Simulation summary

The (1 0 1) facet of orthorhombic ZrCoSi (Pnma) was studied in RPBE (remark: on (101), next to Co, Si and Zr), where its E_ads(dissociated N2, adjacent fragments, RPBE) equals -1.12 eV. Within RPBE, the (0 0 1) facet of tetragonal La4FeCo3Si4 (P-42m) (remark: on (001), next to La and Si) is found to have an E_ads(dissociated N2, adjacent fragments, RPBE) of -1.81 eV. Within RPBE, the (0 0 1) facet of orthorhombic Ni7AlP (Pmmm) (remark: on (001), next to Ni) is found to have an E_ads(dissociated N2, adjacent fragments, RPBE) of 0.34 eV.